Computed values

Crystal, Space group, Case, Theory, Remark, Highest optical phonon frequency at Γ [cm^-1]
cubic antiperovskite Ca3GeO, Pm-3m, -, BLYP, without LO-TO splitting, 314
Y3GaO6 (yttrium gallium oxide), Cmc21, at 8 GPa, r2SCAN meta-GGA, without LO-TO splitting, 702
Ru-Cu-Al compound Ru2CuAl3, Cmmm, -, DFT (PBEsol), without LO-TO splitting, 391
SrLaPSe, R3m, -0.8% biaxial strain in the (0001) plane, DFT (PBEsol), without LO-TO splitting, 245